Calculated properties

- KLiSe in P4/nmm: PET-OMat-S (machine-learned potential) formation energy from the elements -1.22 eV/atom
- MoAl3Cu2 in P4/mmm: DFT (r2SCAN) formation energy from the elements -0.13 eV/atom
- Mg2ScSn in P4/mmm: rSCAN formation energy from the elements -0.42 eV/atom
- ScGaN2 in Cm: PET-MAD-S 1.6 (machine-learned potential) formation energy from the elements -1.25 eV/atom
- CsCd4P2As in P4/mmm: SevenNet-0+D3(BJ) (machine-learned potential) formation energy from the elements -0.16 eV/atom
- ZnCd2STe2 in P3m1: DFT (PBEsol) formation energy from the elements -0.37 eV/atom
- In2Ga3AlAs6 in P-4m2: WC formation energy from the elements -0.29 eV/atom
- Cd3BiI3 in Pm: DFT (r2SCAN) formation energy from the elements -0.55 eV/atom
- TiCrRu6 in P4/mmm: DFT (r2SCAN) formation energy from the elements -0.03 eV/atom
- Pb2Ge3Si3 in Amm2: hybrid DFT (HSE06) formation energy from the elements 0.27 eV/atom
- RbNaSb2S4 in C2: hybrid DFT (HSE06) formation energy from the elements -0.73 eV/atom
- silver aluminium sulfide in P-4m2: SG4 formation energy from the elements -0.65 eV/atom
- CdZn4SSe4 in I-4m2: DFT (PBEsol) formation energy from the elements -0.66 eV/atom
- K2BaSrI6 in R3: WC (remark: doubtful: it includes the strain energy of another functional's geometry) formation energy from the elements -1.80 eV/atom
- Sc2GeTe in R3m: DFT (LDA) formation energy from the elements -1.04 eV/atom
- HfGaAl in Pmma: DFT (r2SCAN) formation energy from the elements -0.37 eV/atom
- ZrVSi2O7 in C2: MS1 (remark: doubtful: it includes the strain energy of another functional's geometry) formation energy from the elements -2.94 eV/atom
- SnPbMg2SeTe3 in Pm: DFT (PBEsol) formation energy from the elements -0.57 eV/atom
- CaAl2P2 in R-3m: DFT (r2SCAN) formation energy from the elements -0.88 eV/atom
- CaHfNb2B8 in Immm: hybrid DFT (HSE06) formation energy from the elements -0.76 eV/atom
- InGaS2 in C2: DFT (PBEsol) formation energy from the elements -0.50 eV/atom
- Sr3VBiO8 in R3m: TM formation energy from the elements -2.37 eV/atom
- TiNi2Si in P63/mmc: hybrid DFT (HSE06) (remark: doubtful: it includes the strain energy of another functional's geometry) formation energy from the elements -0.71 eV/atom
- InGa3As3Sb in Pm: DFT (r2SCAN) formation energy from the elements -0.34 eV/atom